Calculated properties

orthorhombic TaWTcC₂N (space group Amm2, #38) was studied in r2SCAN meta-GGA, where its B0 equals 381 GPa. Within r2SCAN meta-GGA, orthorhombic Ta₂W₁₅In₂Sb (space group Amm2, #38) is found to have a V/N of 18 Å^3/atom. Within r2SCAN meta-GGA, Na2Pd9Hg (space group P4/mmm) is found to have a B0 of 120 GPa. The (011̄2) face of rhombohedral YAgO₂ (space group R3̄m, #166) (against: InP) was studied in HSE06, as a correction to r²SCAN, where its IP_HSE06 equals 5.98 eV and its EA (HSE06) equals 2.15 eV. Within r²SCAN+rVV10, NaSiBO4 (space group I-4) is found to have a ρ of 2.82 g cm⁻³, an energy relative to competing phases of 12 meV/atom and an E_coh of 6.13 eV/atom. Within HSE06 hybrid DFT, GaBAs2 (space group Pna21) is found to have a calculated band gap of 1.5 eV. Within r2SCAN meta-GGA, CeNb3O9 (space group Pmma) is found to have a ρ of 5.20 g cm⁻³, an energy relative to competing phases of 18 meV/atom and an E_coh of 6.86 eV/atom. Within r2SCAN meta-GGA, monoclinic Zn₂₃Be₂S₂₄ (space group Cm, #8) is found to have a V/N of 19 Å^3/atom. Within r2SCAN meta-GGA, cubic KAu₃Te₄ (space group Pm3̄n, #223) is found to have a B0 of 54 GPa. Within r2SCAN meta-GGA, YNiGe (space group I41md) is found to have a V/N of 19 Å^3/atom. hexagonal NaCa₆GdF₁₆ (space group P6̄m2, #187) was studied in r²SCAN0, where its V/N equals 12 Å^3/atom. Within r²SCAN+U ΔSCF, scaled to measurement, monoclinic GdSiBO₅ (space group P2₁/c, #14) is found to have an est. first 4f-to-5d transition energy of Ce(III) in absorption of 3.67 eV. The (111) surface of Pt6B (space group C2/c) was studied in r2SCAN meta-GGA, where its workfunction equals 5.5 eV. trigonal TlZr₂CSe₂ (space group P3̄m1, #164) was studied in r2SCAN meta-GGA, where its V/N equals 21 Å^3/atom. Within r2SCAN meta-GGA, cubic Sc₆Hf₂N₇ (space group Fm3̄m, #225) is found to have a ΔHf of -2.0 eV/atom. The (101̄1) face of rhombohedral WB₄ (space group R3̄m, #166) was studied in r²SCAN+rVV10, where its surface formation energy equals 2.8 J/m^2.